Computed values

compound, symmetry, case, functional, remark, result
MoP, P-6m2, "N migration by the interstitial mechanism, in the fastest direction, within the (001) plane, under 1 bar each of NH3 and H2, as if the solution stayed dilute and no compound formed", r2SCAN+rVV10 + harmonic transition-state theory on rescaled r2SCAN geometries and vibrations, not checked against measurements, log₁₀[Φ/(atoms m⁻¹ s⁻¹)] at 100 °C -48.8; log₁₀[Φ/(atoms m⁻¹ s⁻¹)] at 400 °C -16.4; log₁₀[Φ/(atoms m⁻¹ s⁻¹)] at 800 °C -1.2
titanium monosilicide (TiSi), "Pnma, No. 62", "P interstitial (P_i), at 1 bar P2, assuming no compound formation", r2SCAN+rVV10 on rescaled r2SCAN geometries, not checked against measurements, log10 of the equilibrium concentration of dissolved P in atoms per host atom at 100 °C -31.4; log10 of the equilibrium concentration of dissolved P in atoms per host atom at 400 °C -19.6; log10 of the equilibrium concentration of dissolved P in atoms per host atom at 800 °C -14.1